Calculated properties

1. one adsorbed Ta atom on an Cu(110) substrate: PBEsol (remark: the same calculation in r2SCAN+rVV10 missed its lab check on metal adatoms; the adatom is metastable, as it's lower once it enters or rearranges the surface) adsorption energy referenced to the isolated gas-phase atom (negative if bound) -5.929 eV
2. a single Ru adatom on Mo(110) with Cu in a quarter of its top layer: r2SCAN+rVV10 (remark: this method missed its lab check on metal adatoms; the added element's arrangement is assumed) adsorption energy referenced to the isolated gas-phase atom (negative if bound) -6.021 eV
3. isolated Mo adatom on Ru(0001) under 1.5% biaxial compressive strain: PBEsol (remark: the same calculation in r2SCAN+rVV10 missed its lab check on metal adatoms) adsorption energy referenced to the isolated gas-phase atom (negative if bound) -5.995 eV
4. a single Ti adatom on W(110): PBEsol (remark: the same calculation in r2SCAN+rVV10 missed its lab check on metal adatoms) adsorption energy referenced to the isolated gas-phase atom (negative if bound) -5.925 eV
5. a single Ru adatom on one layer of pseudomorphic Ti on Ta(110): RPBE (remark: the same calculation in r2SCAN+rVV10 missed its lab check on metal adatoms; the added element's arrangement is assumed) adsorption energy referenced to the isolated gas-phase atom (negative if bound) -6.106 eV
6. a single Cu adatom on one layer of pseudomorphic Rh on Ir(111): r2SCAN+rVV10 (remark: this method missed its lab check on metal adatoms; the program warned about an electronic state; the added element's arrangement is assumed) adsorption energy referenced to the isolated gas-phase atom (negative if bound) -3.497 eV